## Ag7Cu3 (Amm2)
PET-OMAD-S (machine-learned potential) results
bulk modulus: 123 GPa

## Ca4Ta4SO13 (Pmma), far pair
vdW-DF3-opt2 results
remark: doubtful: it includes the strain energy of another functional's geometry
E_int of the pair (< 0 for attraction): 0.358 eV

## BaSr2Mg2In2 (R-3m), (11-20) surface, 7.8 Å film
r2SCAN+SOC results
vacuum work function: 2.98 eV

## ordered Ta0.25Nb0.75O2 (Immm), (001) facet, 10.5 Å film
GGA-PBEsol results
calculated E_g: 0.00 eV

## perovskite CsCaH3, neutral V_H, 40-atom cell, from the pure elements
AM05 results
remark: doubtful: it includes the strain energy of another functional's geometry
formation energy E_f: 1.59 eV

## ordered Sn0.5Ge0.5Te (Cmcm)
rVV10 results
remark: doubtful: it relaxed to a cell whose proportions differ from the given one's by over 8%
volume: 31.8 Å3/atom

## GeSi4 (I-4m2), neutral Si vacancy (site 1 of 5), 50-atom cell, Si-rich
r²SCAN results
remark: doubtful: a label or description may not fit the structure that was computed
formation energy E_f: 3.74 eV

## Au2ZnAl2 (Pmmn), (010) surface, 10.8 Å film
SOGGA results
remark: doubtful: it includes the strain energy of another functional's geometry
γ_surf: 1.19 J/m²

## Sc5PS4 (Immm), neutral S interstitial, 30-atom cell, from the pure elements
HSE results
remark: doubtful: it includes the strain energy of another functional's geometry
formation energy E_f: 2.60 eV

## Nb2Ru2Al (C2/m)
HSE results
DOS within ~0.4 eV of E_F: 0.500 states/eV per atom

## Pt6AgIn (P4/mmm), Mg substituting for Ag, 1 in 4
HSE results
DOS within ~0.4 eV of E_F: 0.663 states/eV per atom

## Mn3Rh (Pm-3m)
PET-OMat-S (machine-learned potential) results
E_form: -0.11 eV per atom

## rock-salt NpN, (001) facet, 4.8 Å film
HISS results
remark: doubtful: this k-mesh is coarse for a metal
vacuum work function: 2.26 eV

## Sb2SeTe2 (P-1), Cl_Se (6-fold site), 1 in 6
PET-OMat-S+D3(BJ) (machine-learned potential) results
substitution energy E_sub: -0.66 eV

## CaMg2CdTe4 (I4/mmm)
HSE results
hole effective mass (harmonic mean over directions): 0.413 m_e

## CuSe2Cl (P21/c)
HISS+SOC results
remark: doubtful
hole effective mass (harmonic mean over directions): 1.073 m_e

## Sc2SiTe (R-3m), (10-10) facet, 6.8 Å film
r2SCAN+SOC results
remark: doubtful: it includes the strain energy of another functional's geometry
γ_surf: 1.00 J/m²

## ordered InAs0.4Sb0.6 (C2/m), (100) facet, 11.9 Å film
LDA results
vacuum work function: 4.50 eV

## IrAsTe (Pmn21)
PET-OMat-S+D3(BJ) (machine-learned potential) results
G_Hill: 71.54 GPa
VRH-averaged elastic modulus E: 184.2 GPa
Poisson's ratio (Voigt–Reuss–Hill average): 0.288
longitudinal wave velocity of the polycrystalline aggregate: 4.738 km/s
polycrystalline shear wave velocity: 2.587 km/s
Debye temperature derived from elastic moduli: 314.1 K

## MgSO4 (I-4), (100) facet, 10.4 Å film
HSEsol results
calculated E_g: 6.67 eV

## Ti8Ta2Al4C5Cl (Cm), far pair
HSE results
DOS within ~0.4 eV of E_F: 0.324 states/eV per atom

## V5As3 (C2/c), P_As (next to 2 As and 8 V), 1 in 12
GGA-PBEsol results
DOS within ~0.4 eV of E_F: 0.774 states/eV per atom

## Hf4IrPd (P4/mcc), Pt_Pd, 1 in 4
GGA-PBEsol results
substitution energy E_sub: -0.92 eV

## ordered CdS0.5Te0.5 (I-42d), neutral Cd_i, 40-atom cell, from the pure elements
HSE results
formation energy E_f: 2.38 eV

## CaMgSe2 (Amm2)
BLYP results
hole effective mass (harmonic mean over directions): 0.415 m_e

## KLiBr2 (Cmcm)
HSE results
volume: 30.0 Å3/atom

## Fr2SnI4, (100) film, about 9 Å thick (on the ordered crystal's own axes)
TASK results
calculated E_g: 1.80 eV

## CdIn7Sn (Fmm2)
GGA-PBEsol results
calculated E_g: 0.00 eV

## Ta3Sn (P4/mmm), neutral V_Sn, 32-atom cell, Ta-rich
PET-OMAD-S (machine-learned potential) results
formation energy E_f: 3.07 eV

## MgPd2Ga (P4/mmm), neutral H interstitial, 32-atom cell, from the pure elements
BEEF-vdW results
remark: doubtful: it includes the strain energy of another functional's geometry
formation energy E_f: 1.06 eV

## CdO (P63mc), neutral O_i, 32-atom cell, O-rich
MACE-MPA-0 (machine-learned potential) results
formation energy E_f: 1.13 eV

## BiGaO2S (P4mm), P_S, 1 in 6
r²SCAN results
a: 3.784 Å
cell length c: 5.690 Å
average distance from the dopant site to its nearest neighbor: 2.285 Å
relative change in volume per atom: 0.632 %